Computed values

formula, system, theory, remark, "d(Hf_mol···H_inh), shortest [angstrom]", height of the precursor Hf atom above the topmost heavy atom of the undisturbed layer [angstrom], total Bader charge of the adsorbed molecule [e]
bare tungsten(110), "tetrakis(tert-butoxo)hafnium adsorbed on a full inhibitor layer of butylphosphonic acid (bound by BuPO3H2 → PC4H10O3* + ½ H2; 5.4 per nm²), less one molecule per cell,, in-plane cell area 1.48 nm²", r²SCAN+rVV10, the reference layer relaxed to a lower form, 3.32, 3.0, 0.02
bare Ru(0001), "tetrakis(dimethylamido)hafnium adsorbed on a full inhibitor layer of hexanethiol (bound by HexSH → C6H13S* + ½ H2; 5.7 per nm²), 1.57 nm² cell", r²SCAN+rVV10, -, 3.40, 4.2, 0.02